compound	symmetry	case	functional	result
B3AlP3Sb	Cm	-	HSE06 hybrid DFT	min. optical phonon freq. at Γ (imag. as negative) 121.8 cm^-1
Hf2ScN	P6_3/mmc	at the lattice parameters of Hf2InN	DFT (PBEsol)	min. optical phonon freq. at Γ (imag. as negative) 40.55 cm^-1
ordered In0.25Ga0.75As	R3m	-	GFN1-xTB (tight binding)	min. optical phonon freq. at Γ (imag. as negative) 23.28 cm^-1
AlPGeS	P3m1	on the lattice of AlPSiS	r2SCAN+D3(BJ)	min. optical phonon freq. at Γ (imag. as negative) 83.64 cm^-1
A15 Cr3Ir	-	-	DFT (PBEsol)	min. optical phonon freq. at Γ (imag. as negative) 99.68 cm^-1
Al5P4As	I-4	-	r2SCAN meta-GGA	min. optical phonon freq. at Γ (imag. as negative) 149.0 cm^-1; average κ_L at 300 K 49.14 W/mK; in-plane (⊥ c) lattice thermal conductivity at 300 K 49.12 W/mK; lattice contribution to the c-axis thermal conductivity at 300 K 49.17 W/mK; orientation-averaged phonon thermal conductivity at 300 K for isotopically pure material 49.14 W/mK
Ag2ZnSn	I-4m2	-	MACE-MPA-0 (machine-learned potential)	min. optical phonon freq. at Γ (imag. as negative) 60.08 cm^-1
Ba2GaNbO6	Fm-3m	-	r2SCAN+D3(BJ)-ATM	min. optical phonon freq. at Γ (imag. as negative) 132.3 cm^-1; ⟨ε_∞⟩ 4.709; directionally averaged long-wavelength refractive index 2.170; signed birefringence (n_ε − n_ω) 0.000
YP5	P2_1/m	uniaxially strained by +1.6% along [010], zero transverse strain	DFT (PBEsol)	min. optical phonon freq. at Γ (imag. as negative) 103.1 cm^-1
Pt3Ni2	C2/m	-	DFT (PBEsol)	min. optical phonon freq. at Γ (imag. as negative) 109.5 cm^-1
CaCo2Si2	I4/mmm	+1% [110] uniaxial strain	DFT (PBEsol)	min. optical phonon freq. at Γ (imag. as negative) 211.1 cm^-1
NaYIn2I6	R3	-	r2SCAN meta-GGA	min. optical phonon freq. at Γ (imag. as negative) 31.83 cm^-1; ⟨ε_∞⟩ 4.320; directionally averaged long-wavelength refractive index 2.079; signed birefringence (n_ε − n_ω) -0.052
L12 Ni3Co	Pm-3m	-	SevenNet-0 (machine-learned potential)	min. optical phonon freq. at Γ (imag. as negative) 194.1 cm^-1
CuAgCdSiS2Te2	C2	-	rev-vdW-DF2	min. optical phonon freq. at Γ (imag. as negative) -36.90 cm^-1
ordered Ga0.75In0.25As0.5Sb0.5	Pmm2	-	DFT (PBEsol)	min. optical phonon freq. at Γ (imag. as negative) 41.50 cm^-1
YScO2	R-3m	-	PET-OMat-S (machine-learned potential)	min. optical phonon freq. at Γ (imag. as negative) 170.8 cm^-1